Calculations on ordered In0.25Ga0.5Al0.25P [No. 38] (-2% biaxial strain in the (100) plane) with r2SCAN meta-GGA yield a calculated bandgap energy of 1.51 eV. Calculations on HgPdO2 [No. 53] with HSE06@PBE yield a calculated bandgap energy of 1.15 eV.